{"compound": "Ru(acac)2(CO)2* ⟶ Ru(CH3C(O)CHC(CH2)O)(acac)(CO)2* + H* over Ru(0001) at a precoverage of 12.6 Si nm⁻²", "system": "1.59 nm² cell, acac: acetylacetonate", "method": "harmonic transition-state theory on optB88-vdW//rev-vdW-DF2", "remark": "the same calculation in rev-vdW-DF2 missed its lab check on clean surfaces' barriers; the layer has a lower arrangement that the search missed; the search may have missed a lower arrangement of the layer; DFT didn't follow the whole path; may be too fast, as any rise to the separated fragments isn't counted", "log10 of the reaction probability per gas-surface collision at 300 °C": -5.1}
{"compound": "the reaction HCHO* → HCO* + H* on Rh(111) precovered with 3.0 CH2CHCH2 per nm²", "system": "1.01 nm² cell", "method": "harmonic transition-state theory on rev-vdW-DF2", "remark": "this method missed its lab check on clean surfaces' barriers; any barrier to entering the layer is left out", "log10 of the reactive sticking probability at 300 °C, assuming no blocking by the layer": 0.0}
{"compound": "the reaction SiH3Cl* → SiH2Cl* + H* on Si-terminated CoSi2(111) precovered with 1.8 PF3 per nm²", "system": "1.12 nm² cell", "method": "harmonic transition-state theory on RPBE//rev-vdW-DF2", "remark": "any barrier to entering the layer is left out; the saddle is mainly another motion than the bond's breaking; DFT didn't follow the whole path", "log10 of the reactive sticking probability at 300 °C, assuming no blocking by the layer": -9.2}
{"compound": "dissociation of adsorbed SiH3CH3 into adsorbed CH3 and SiH3 on the Co/Si-terminated CoSi(100) surface bearing 8.5 Cl atoms per nm²", "system": "slab area 1.17 × 10⁻¹⁴ cm² per cell", "method": "harmonic transition-state theory on rev-vdW-DF2", "remark": "this method missed its lab check on clean surfaces' barriers; the saddle has no imaginary mode on a rigid slab; the layer rearranges into a higher form than its reference, and a lower one may exist", "log10 of the reactive sticking probability at 300 °C, assuming no blocking by the layer": -27.2}
{"compound": "surface reaction MoO2Cl2_ads → MoO2Cl_ads + Cl_ads on Mo(321) with 5.4 × 10¹⁴ cm⁻² of preadsorbed Al", "system": "slab area 1.11 × 10⁻¹⁴ cm² per cell", "method": "harmonic transition-state theory on rev-vdW-DF2", "remark": "this method missed its lab check on clean surfaces' barriers; may be too fast, as any rise to the separated fragments isn't counted", "log10 of the reaction probability per gas-surface collision at 300 °C": 0.0}
{"compound": "reaction Ir(EtCp)(chd)* → Ir(cyclo[C(CH2CH2)CHCHCHCH])(chd)* + H* on Ir(100)", "system": "chd: 1,3-cyclohexadiene", "method": "harmonic transition-state theory on RPBE//rev-vdW-DF2", "log10 of the reaction probability per gas-surface collision at 300 °C": -14.9}
{"compound": "dissociation of adsorbed ScBr3 into adsorbed ScBr2 and Br on CH3-precovered Al/Sc-terminated Al3Sc(111) (8.6 CH3/nm²)", "system": "slab area 1.16 × 10⁻¹⁴ cm² per cell", "method": "harmonic transition-state theory on RPBE//rev-vdW-DF2", "remark": "the barrier may be too high, as the path starts above the reactants' lowest state; the saddle has no imaginary mode on a rigid slab; may be too fast, as any rise to the separated fragments isn't counted", "log10 of the reactive sticking probability at 300 °C, assuming no blocking by the layer": -22.9}
{"compound": "reaction AlH3(N(CH3)3)* → AlH2(N(CH3)3)* + H* on Al/Ni-terminated NiAl(110) precovered with 3.0 (EtCp) per nm²", "system": "slab area 1.64 × 10⁻¹⁴ cm² per cell", "method": "harmonic transition-state theory on RPBE//rev-vdW-DF2", "remark": "any barrier to entering the layer is left out; may be too fast, as any rise to the separated fragments isn't counted", "log10 of the reactive sticking probability at 300 °C, assuming no blocking by the layer": -5.3}